DFT results

r²SCAN+SOC predicts that orthorhombic Ag$_3$BrI$_2$ (Imm2) has a computed band gap of 1.52 eV. r²SCAN+D4 predicts that Fr4OCl2 (I4/mmm) (remark: doubtful) has a hole mass (harmonic mean over directions) of 0.860 m_e. GGA-PBEsol gives monoclinic MgCd$_3$Hg$_4$Se$_8$ (C2) a mean distance from Mg to its 4 nearest neighbours of 2.618 Å and a mean distance from Cd to its 4 nearest neighbours of 2.668 Å. r²SCAN gives a neutral tungsten-on-tantalum antisite defect (WTa) in tetragonal TaWGeSi$_3$ (P4mm) (24-atom supercell) a density of states within about 0.4 eV of the Fermi level of 0.222 states/eV per atom. PET-MAD-S 1.6+D3(BJ) (machine-learned potential) predicts that MgCd3S2Te2 (Cm) has a lowest optical phonon at the zone centre (negative if imaginary) of 26.74 cm⁻¹. GGA-PBEsol gives monoclinic Sn$_2$SiGe$_2$ (C2/m) a formation energy of 0.14 eV/atom. HSE gives the (001) surface of NaInSi2O6 (C2/c) (7.7 Å film) a computed smallest direct gap of 2.798 eV. HSE gives V3Au2 (I4/mmm) (remark: doubtful: it includes the strain energy of another functional's geometry) a formation energy of -0.08 eV/atom.